Calculated properties

formula & symmetry & case & method & remark & formation energy [eV/atom] \\
\hline
Cd5Zn2Se3Te4 & R3m, no. 160 & - & PET-OMAD-S (machine-learned potential) & - & -0.46 \\
CaPbTe2 & P4/mmm, no. 123 & - & RPA@r2SCAN & - & -1.16 \\
MgHg2S2Se & I4mm & - & DFT-LDA & doubtful: it includes the strain energy of another functional's geometry & -0.56 \\
Sr3Cd4Si2 & C2/m, no. 12 & - & r²SCAN & - & -0.39 \\
Mo2ZnC & R-3m & - & PET-OMAD-S (machine-learned potential) & - & -0.04 \\
MgCrCo2B4 & Pmmm, no. 47 & - & GGA-PBEsol & - & -0.37 \\
ZrPdGe & P-6m2, no. 187 & - & r²SCAN & - & -0.84 \\
CoNi3 & P4/nmm & - & GGA-PBEsol & - & 0.00 \\
MgIrRuFeC & Pmmm, no. 47 & - & HSE & not the ground state & -0.16 \\
α-NbPd3 & - & - & revTPSS & doubtful: it includes the strain energy of another functional's geometry & -0.45 \\
Gd3HfO & P-4m2, no. 115 & - & MACE-MPA-0 (machine-learned potential) & - & -1.09 \\
LuAu2 & P6/mmm, no. 191 & - & PET-OMat-S (machine-learned potential) & - & -0.75 \\
SnGe2SSe2 & P3m1, no. 156 & - & WC & doubtful: it includes the strain energy of another functional's geometry & -0.32 \\
Cd2Hf7O16 & R-3, no. 148 & - & SevenNet-0 (machine-learned potential) & - & -3.15 \\
MoCrGaC & P-3m1 & - & DFT-LDA & doubtful: it includes the strain energy of another functional's geometry & -0.18 \\
LaLuCu2O4 & P-3m1, no. 164 & - & HSE & - & -2.46 \\
SbPSe & P4/nmm, no. 129 & - & HSE & doubtful: it relaxed to a cell whose proportions differ from the given one's by over 8% & 0.24 \\
TlTaF6 & R-3m, no. 166 & - & GGA-PBEsol & - & -2.88 \\
Mn2IrO4 & Imma & Imma order with 46% unlike pairs & GGA-PBEsol & not the ground state & -0.99 \\
Ni9ZnAs2 & P4/mmm, no. 123 & - & GGA-PBEsol & - & -0.21 \\
ordered Hf0.75Zr0.25O2 & R-3m, no. 166 & - & MACE-MPA-0+D3(BJ) (machine-learned potential) & - & -3.69 \\
ordered In0.25Ga0.75As0.25Sb0.75 & Amm2, no. 38 & - & MS2 & doubtful: it includes the strain energy of another functional's geometry & -0.14 \\
Cu4Zn5 & I4/mmm, no. 139 & - & PET-MAD-S 1.6 (machine-learned potential) & doubtful: it relaxed to a cell whose proportions differ from the given one's by over 8% & -0.10 \\
PSeO & I4/mmm, no. 139 & - & MACE-MPA-0 (machine-learned potential) & - & -0.11 \\